Computed values

As measured, Co2FeSi (Fm-3m) has a saturation moment per atom of 1.5 μB (L2_1, 5 K, bulk, prepared at 1000 C). PW91 predicts that Co2FeSi (Fm-3m) has a magnetic moment of 1.33 μB per atom.